Calculated properties

PBEsol+DMFT run on Al6NbZr (Cmmm) finished: largest long-lived d-shell local moment in the paramagnetic state = 0.065 Bohr magnetons, max. d-shell μ_inst = 1.736 Bohr magnetons, m*/m_band = 1.042
PBEsol+DMFT run on CuCo2Ba (Cm) finished: largest long-lived d-shell local moment in the paramagnetic state = 0.860 Bohr magnetons, max. d-shell μ_inst = 1.589 Bohr magnetons, m*/m_band = 2.652
PBEsol+DMFT run on Zr2NbCo2 (Immm) finished: largest long-lived d-shell local moment in the paramagnetic state = 0.099 Bohr magnetons, max. d-shell μ_inst = 1.741 Bohr magnetons, m*/m_band = 1.129
PBEsol+DMFT run on MoCo5 (P-62m) finished: largest long-lived d-shell local moment in the paramagnetic state = 0.429 Bohr magnetons, max. d-shell μ_inst = 1.777 Bohr magnetons, m*/m_band = 1.730
PBEsol+DMFT run on W2IrNi (Pmm2) finished: largest long-lived d-shell local moment in the paramagnetic state = 0.079 Bohr magnetons, max. d-shell μ_inst = 1.060 Bohr magnetons, m*/m_band = 1.110
PBEsol+DMFT run on Au4V (Fmmm) finished: largest long-lived d-shell local moment in the paramagnetic state = 1.553 Bohr magnetons, max. d-shell μ_inst = 2.431 Bohr magnetons, m*/m_band = 2.348
PBEsol+DMFT run on CoKSe2 (R-3m) finished: largest long-lived d-shell local moment in the paramagnetic state = 0.016 Bohr magnetons, max. d-shell μ_inst = 1.299 Bohr magnetons
PBEsol+DMFT run on TiZrGe (P4/nmm) finished: largest long-lived d-shell local moment in the paramagnetic state = 0.314 Bohr magnetons, max. d-shell μ_inst = 1.660 Bohr magnetons, m*/m_band = 1.252
PBEsol+DMFT run on VNbTaSi6 (P2) finished: largest long-lived d-shell local moment in the paramagnetic state = 0.222 Bohr magnetons, max. d-shell μ_inst = 1.845 Bohr magnetons, m*/m_band = 1.114
PBEsol+DMFT run on CuTiZr2 (P4/mmm) finished: largest long-lived d-shell local moment in the paramagnetic state = 0.083 Bohr magnetons, max. d-shell μ_inst = 1.635 Bohr magnetons, m*/m_band = 1.042
PBEsol+DMFT run on Co2SrGe2 (I4/mmm) finished: largest long-lived d-shell local moment in the paramagnetic state = 0.143 Bohr magnetons, max. d-shell μ_inst = 1.400 Bohr magnetons, m*/m_band = 1.290
PBEsol+DMFT run on ZrNb2MoS8 (P3m1) finished: largest long-lived d-shell local moment in the paramagnetic state = 0.271 Bohr magnetons, max. d-shell μ_inst = 1.757 Bohr magnetons, m*/m_band = 1.178
PBEsol+DMFT run on HgMnS2 (P3m1), at the lattice parameters of CdHgS2 finished: largest long-lived d-shell local moment in the paramagnetic state = 4.612 Bohr magnetons, max. d-shell μ_inst = 4.647 Bohr magnetons
PBEsol+DMFT run on MnP-type nickel monosilicide, +4.5% isotropic strain within the (001) plane finished: largest long-lived d-shell local moment in the paramagnetic state = 0.025 Bohr magnetons, max. d-shell μ_inst = 0.979 Bohr magnetons, m*/m_band = 1.115
PBEsol+DMFT run on niobium, -1.5% axial strain in the [001] direction finished: largest long-lived d-shell local moment in the paramagnetic state = 0.127 Bohr magnetons, max. d-shell μ_inst = 1.744 Bohr magnetons, m*/m_band = 1.118
PBEsol+DMFT run on C16 Zr2Ni finished: largest long-lived d-shell local moment in the paramagnetic state = 0.043 Bohr magnetons, max. d-shell μ_inst = 1.038 Bohr magnetons, m*/m_band = 1.048
PBEsol+DMFT run on Al4CoSc3 (Im-3m) finished: largest long-lived d-shell local moment in the paramagnetic state = 1.100 Bohr magnetons, max. d-shell μ_inst = 1.649 Bohr magnetons, m*/m_band = 1.707
PBEsol+DMFT run on Pd9AlMn2 (P-3m1) finished: largest long-lived d-shell local moment in the paramagnetic state = 4.084 Bohr magnetons, max. d-shell μ_inst = 4.167 Bohr magnetons
PBEsol+DMFT run on Ni2HfSi2 (I4/mmm) finished: largest long-lived d-shell local moment in the paramagnetic state = 0.063 Bohr magnetons, max. d-shell μ_inst = 0.963 Bohr magnetons, m*/m_band = 1.135
PBEsol+DMFT run on 3R-MoSe2 (R3m), +1.5% uniaxial strain along [11-20], other dimensions held finished: largest long-lived d-shell local moment in the paramagnetic state = 0.000 Bohr magnetons, max. d-shell μ_inst = 1.759 Bohr magnetons
PBEsol+DMFT run on SnCoCl4F2 (P-1) finished: largest long-lived d-shell local moment in the paramagnetic state = 2.875 Bohr magnetons, max. d-shell μ_inst = 2.902 Bohr magnetons
PBEsol+DMFT run on ε-NiIn (P6/mmm) finished: largest long-lived d-shell local moment in the paramagnetic state = 0.059 Bohr magnetons, max. d-shell μ_inst = 0.983 Bohr magnetons, m*/m_band = 1.311
PBEsol+DMFT run on V2Ta2C3 (R3m) finished: largest long-lived d-shell local moment in the paramagnetic state = 0.153 Bohr magnetons, max. d-shell μ_inst = 1.760 Bohr magnetons, m*/m_band = 1.148
PBEsol+DMFT run on L21 GaFe2Mn (remark: not the ground state) finished: largest long-lived d-shell local moment in the paramagnetic state = 2.902 Bohr magnetons, max. d-shell μ_inst = 3.217 Bohr magnetons